With rev-vdW-DF2, we obtain for the band of the symmetric C-H stretch of CH3 bonded to In (2 modes per cell) at the reacting site after the step O-SiMe3* + InMe3 → O-InMe2* + SiMe4 (earlier: SiMe3(NMe2) binds at O-H and loses NMe2 as HNMe2) on α-cristobalite SiO2(101) with 4.9 single silanols per nm² (1.6 nm² cell) (remark: not checked against measurements; the product may have lower forms) an integrated IR absorption intensity per cell, polarised along the surface normal of 3.2 km/mol.